Simulation summary

| formula | symmetry | theory | result |
|---|---|---|---|
| Ge1 O3 Rb1 Tl1 | P-1 | r²SCAN | effective mass of electrons 0.74 m₀ |
| Bi1 F2 O2 Y1 | P-4m2 | r²SCAN | occupation n_2p per O atom 5.0; occupied O 2p band center relative to the valence band maximum -2.33 eV; occupation n_2p per F atom 5.6; occupied F 2p band center relative to the valence band maximum -5.75 eV |
| Cs2 Er2 S6 U1 | C2/m | r²SCAN+rVV10 | occupation n_3p per S atom 4.8; occupied S 3p band center relative to the valence band maximum -2.69 eV |
| Sc3RhGa3Sn2 | P-62m | r²SCAN | λ_dip (reflectance) 570 nm; R at the reflectance dip 47 % |
| La4Si2Sb | I-42d | r²SCAN | principal EFG component Vzz at the La site -6.74 ×10²¹ V/m²; asymmetry parameter η of the La EFG tensor 0.89; La quadrupolar coupling constant CQ (absolute value) 33.6 MHz; position of the highest-frequency peak in the lanthanum NQR spectrum 6.59 MHz; principal EFG component Vzz at the Si site 1.67 ×10²¹ V/m²; asymmetry parameter η of the Si EFG tensor 0.78 |
| Ga4 Ir1 Pd3 Sr2 | P-4m2 | r²SCAN | V/N 19.6 Å3/atom |
| Al2 Ca3 F2 O13 Si3 Ti1 | P-1 | HSE06 | theoretical direct gap Eg^dir 4.92 eV; theoretical SOC-corrected band gap 4.89 eV |
| Bi1 Sn1 Te2 | Cmcm | r²SCAN+rVV10 | imaginary part of the dielectric constant due to interband transitions at 0.5 eV 83; imaginary part of the dielectric constant due to interband transitions at 0.75 eV 48; imaginary part of the dielectric constant due to interband transitions at 1 eV 43; imaginary part of the dielectric constant due to interband transitions at 1.25 eV 41; imaginary part of the dielectric constant due to interband transitions at 1.5 eV 37; imaginary part of the dielectric constant due to interband transitions at 2 eV 37 |
| Mg1 O6 Rh1 Y2 | P21/c | r²SCAN shifted to the HSE06 gap | refractive index along the c axis at 589 nm 0.52; refractive index n along [010] at λ = 589 nm 0.98; index of refraction for 589 nm light polarized perpendicular to the bc-plane 2.81 |
| Ga2 Mn1 Pt9 | P4/mmm | r²SCAN | nearest-neighbour Pt–Ga distance 2.76 Å; nearest-neighbour spacing d(Pt–Pt) 2.76 Å; nearest-neighbour Mn–Pt distance 2.77 Å |
| Ag1 Ge4 La2 Rh3 | P-4m2 | r²SCAN | perceptual lightness L* 73; CIE 1976 a* coordinate 5; CIE b* 4; CIELAB chroma C* 6 |
| SrPd3Ag9 | C2/m | r²SCAN | V/N 18.6 Å3/atom |
| Ga5 Mn2 | P4/mbm | r²SCAN | 11 component of the elastic stiffness tensor in Voigt notation 181 GPa; 12 component of the elastic stiffness tensor in Voigt notation 53.2 GPa; 13 component of the elastic stiffness tensor in Voigt notation 28.9 GPa; 33 component of the elastic stiffness tensor in Voigt notation 186 GPa; 44 component of the elastic stiffness tensor in Voigt notation 48.5 GPa; 66 component of the elastic stiffness tensor in Voigt notation 65.3 GPa |
| Fe1 Lu1 Na1 O3 | Cmcm | r²SCAN+U | ΔEf -2.36 eV/atom |
| Al3 Cu7 Y2 | P2/m | r²SCAN | Re εr at 633 nm wavelength -7.8; imaginary part of the dielectric function at 633 nm 8.5 |
| Al3 Ge2 Pt1 Y3 | P-62m | r²SCAN | Y 4d partial density of states at the Fermi level per eV per Y atom 0.61; Pt 5d partial density of states at the Fermi level per eV per Pt atom 0.40; Al 3p partial density of states at the Fermi level per eV per Al atom 0.32; Ge 4s partial density of states at the Fermi level per eV per Ge atom 0.045; Ge 4p partial density of states at the Fermi level per eV per Ge atom 0.17 |